Within r2SCAN+rVV10, a vacuum-separated Hf0.5Zr0.5O2 (011) slab containing 8 cation planes and constructed from the non-centrosymmetric orthorhombic structure (space group Pca2_1) (polar axis c, Hf and Zr in alternate planes, in-plane lattice relaxed, with areas as cut, with 1 × (OH⁻ added on the positive face and H⁺ added on the negative face) per 37 Å² cell) (remark: not checked against measurements; sensitive to the arrangement of H; the k-mesh can miss a band edge) is found to have a bulk-referenced electron affinity (positive polarization face) of 2.73 eV and an electron affinity (EA) based on the bulk conduction band edge, on the face with negative polarisation charge of 1.73 eV.
Within r2SCAN+rVV10, a free-standing (111) film of 8 cation layers cut from non-polar orthorhombic (Pbcn) ZrO2 (indexed on a 5.0 × 5.6 × 5.2 Å cell, bare) (remark: not checked against measurements; the Pbcn crystal isn't quite a minimum; it may have no barrier to the lower form; only metastable; the k-mesh can miss a band edge) is found to have an E_vac − E_CBM(bulk) averaged over both faces of 2.44 eV.
a freestanding (100)-oriented monoclinic HfO2 (P21/c) thin film with a thickness of 6 cation layers (with 4 adsorbed H2O per face in a 27 Å² surface unit cell) was studied in one-shot HSE06 on r2SCAN+rVV10 orbitals and geometries (remark: not checked against measurements; some molecules are loosely bound and turn easily; sensitive to the arrangement of H; the k-mesh can miss a band edge), where its E_vac − E_CBM(bulk) averaged over both faces equals 2.71 eV.